At the r²SCAN+rVV10 level, Cu incorporated on the Cd sublattice in wurtzite cadmium selenide shows a Bader charge of the Cu atom (defect charge -1) of 0.43 e.

At the transition-state theory on ωB97M-V//r²SCAN+rVV10 level, the reaction Ge-H* + Ge2H6 → Ge-GeH2(GeH3)* + H2 on Ge(100)-(2×1), with one H on each dimer atom (1.28 nm² cell, gas at 10 Pa) (remark: r2SCAN+rVV10 missed its lab check on sticking probabilities; a lower path may exist) shows a log10 of the net rate per site in s⁻¹, ignoring competing reactions (150 °C) of -20.2, a log10 of the net rate per site in s⁻¹, ignoring competing reactions (250 °C) of -16.3, a log10 of the net rate per site in s⁻¹, ignoring competing reactions (350 °C) of -13.6 and a log10 of the net rate per site in s⁻¹, ignoring competing reactions (450 °C) of -11.6.

According to harmonic transition-state theory on RPBE//rev-vdW-DF2, the reaction MoH2(Cp)* → MoH(Cp)* + H* on Si-terminated Mo3Si(110) has a log10 of the forward rate constant in s⁻¹ (200 °C) of 11.7, a log10 of the forward rate constant in s⁻¹ (300 °C) of 11.9, a log10 of the forward rate constant in s⁻¹ (400 °C) of 12.1 and a log10 of the backward rate constant in s⁻¹ (300 °C, per site at unit coverages) of 11.9.

According to r²SCAN+rVV10//rev-vdW-DF2, adsorbed BH on the (111) surface of nickel (simulation cell of 0.85 nm² in the surface plane) (remark: not checked against measurements; lies above a mixture of thinner and denser layers in rev-vdW-DF2) has a mean formation energy per adsorbate (16.5 per nm², against BH3(g) and H2(g)) of -1.41 eV.